DFT-PBEsol gives a (001)-oriented FeSi-type AlPt surface (4.9 Å thin film) a WF of 4.8 eV.